Computed values

- calcium ferrite-type CaAl2O4 (Pnma, #62): DFT-r2SCAN ion-clamped dielectric constant (r²SCAN) 3.34
- rhombohedral perovskite caesium germanium chloride: DFT-r2SCAN ion-clamped dielectric constant (r²SCAN) 4.06
- rock-salt MgSe (Fm-3m): DFT-r2SCAN ion-clamped dielectric constant (r²SCAN) 5.76; vs expt.: electronic permittivity = 5.95 (rock-salt)
- Be2MgTeO6 (R-3, #148): DFT-r2SCAN ion-clamped dielectric constant (r²SCAN) 3.29
- ordered Hf0.5Ti0.5O2 (P2/c, #13): DFT-r2SCAN ion-clamped dielectric constant (r²SCAN) 5.39
- Hf2BaRaO6 (P63/mmc, #194): DFT-r2SCAN ion-clamped dielectric constant (r²SCAN) 4.05
- Te3S9 (R3, #146): DFT-r2SCAN ion-clamped dielectric constant (r²SCAN) 5.88
- rubidium cyanate (R3m, #160): DFT-r2SCAN ion-clamped dielectric constant (r²SCAN) 1.99
- ZrSeS (P-3m1, #164): DFT-r2SCAN ion-clamped dielectric constant (r²SCAN) 9.59
- HB3O4 (I212121, #24): DFT-r2SCAN ion-clamped dielectric constant (r²SCAN) 1.61
- Li3Mg2ZnN3 (Imm2): DFT-r2SCAN ion-clamped dielectric constant (r²SCAN) 5.00
- LT-lithium cobaltate: DFT-r2SCAN ion-clamped dielectric constant (r²SCAN) 6.10
- rubidium tin tribromide (Pnma, #62): DFT-r2SCAN ion-clamped dielectric constant (r²SCAN) 4.99
- BeP2O6 (I-42m): DFT-r2SCAN ion-clamped dielectric constant (r²SCAN) 2.04
- potassium tetrahydridoborate (Pm-3n, #223): DFT-r2SCAN ion-clamped dielectric constant (r²SCAN) 1.79
- ScKSiO4 (I-4, #82): DFT-r2SCAN ion-clamped dielectric constant (r²SCAN) 2.51